DFT results

Si-decorated Σ5 (310)[001] symmetric tilt GB in face-centred cubic Al, solute coverage of 0.99 nm⁻²; r2SCAN (remark: this method missed its lab check); min. E_seg, E(most stable segregation site) − E(most stable site in bulk Al) -0.29 eV